Compound	Space group	Method	Result
PtAg5	P-62m, hexagonal	EAM (force field)	polycrystalline shear modulus in the Voigt-Reuss-Hill approximation 38.57 GPa; Hill-averaged Young's modulus 104.6 GPa; stiffness matrix element C11 182.4 GPa; stiffness matrix element C12 104.2 GPa; stiffness matrix element C13 77.13 GPa; stiffness matrix element C33 210.0 GPa
ZrTi3V6Ir2	R3m, rhombohedral	PET-MAD-S 1.6 (machine-learned potential)	polycrystalline shear modulus in the Voigt-Reuss-Hill approximation 56.29 GPa; Hill-averaged Young's modulus 151.0 GPa; maximum zone-centre phonon frequency ω_max of the modelled cell 353.9 cm⁻¹; ΔE_mix vs. R-3m Zr2V3Ir and R-3m Ti2V3Ir 6.865 meV atom⁻¹; Poisson's ratio (Voigt–Reuss–Hill average) 0.341; longitudinal acoustic velocity (polycrystalline average) 5.315 km s⁻¹
SrPd2Au4	I4/mmm	PET-OMat-S (machine-learned potential)	polycrystalline shear modulus in the Voigt-Reuss-Hill approximation 30.75 GPa; Hill-averaged Young's modulus 83.79 GPa; stiffness matrix element C11 140.6 GPa; stiffness matrix element C12 101.8 GPa; stiffness matrix element C13 64.85 GPa; stiffness matrix element C33 170.4 GPa
Ti3Ru4Al	Pmmm, orthorhombic	MACE-MPA-0 (machine-learned potential)	polycrystalline shear modulus in the Voigt-Reuss-Hill approximation 120.7 GPa; Hill-averaged Young's modulus 308.4 GPa; Poisson's ratio (Voigt–Reuss–Hill average) 0.278; longitudinal acoustic velocity (polycrystalline average) 6.865 km s⁻¹; vt (polycrystal) 3.806 km s⁻¹; Debye temperature from elastic constants 519.7 K